Simulation summary

- Zr3PdPtNiAl3 [P-6, No. 174]: MACE-MPA-0 (machine-learned potential) volume 17.3 Å3/atom
- NiPd3Au2Zn2 [Fmmm]: DFT-PBEsol volume 14.4 Å3/atom
- NbFeNi2 [I4/mmm]: PET-OMat-S (machine-learned potential) volume 12.7 Å3/atom
- MgCdTeSe [Cc, No. 9]: hybrid DFT (HSE06) volume 30.9 Å3/atom
- Mg5Sc3 [I4/mmm, No. 139]: DFT-PBEsol volume 22.4 Å3/atom
- ScHfAs [P4/nmm]: PET-OMAD-S (machine-learned potential) volume 19.4 Å3/atom
- ZrCoSi [Cmcm]: r2SCAN+rVV10 volume 14.5 Å3/atom
- ZnInGa [P4/nmm, No. 129]: r2SCAN+D3(BJ)-ATM volume 19.3 Å3/atom
- L21-TiNi2Al: SevenNet-0 (machine-learned potential) volume 12.8 Å3/atom
- CuAg3TiTe4 [I222, No. 23]: DFT (r2SCAN) volume 27.9 Å3/atom
- MnCo3 [P-6m2, No. 187]: PET-OMat-S (machine-learned potential) volume 10.6 Å3/atom
- Hf2Ti2P5 [C2/m]: TPSS volume 18.0 Å3/atom
- Ba3Ga4Si2 [C2/m, No. 12]: DFT (r2SCAN) volume 27.5 Å3/atom
- Rb3AuBr2 [Immm, No. 71]: DFT-PBEsol volume 40.3 Å3/atom
- MgAlGaHfO6 [R3, No. 146]: DFT-PBEsol volume 10.1 Å3/atom
- MgGeSb2 [P3m1, No. 156]: DFT-PBEsol volume 31.3 Å3/atom